{"compound": "(001)-oriented NbS2Cl2 surface", "space_group": "No. 2", "method": "HSE06, with the vacuum from r2SCAN+rVV10", "IP (HSE06) [eV]": 6.17, "depth of the HSE06 conduction band edge below the vacuum level at the most stable surface [eV]": 3.65}
{"compound": "WS3Cl", "space_group": "No. 2", "method": "HSE", "calculated E_g^dir [eV]": 1.53}